Simulation summary

| formula | symmetry | case | method | average electron effective mass [mₑ] |
|---|---|---|---|---|
| BaMgO$_{6}$Sn$_{2}$ | R3 | - | vdW-DF-cx | 0.29 |
| Mg4SSe3 | Amm2 | +3.6% biaxial strain in the (001) plane | vdW-DF-cx | 0.21 |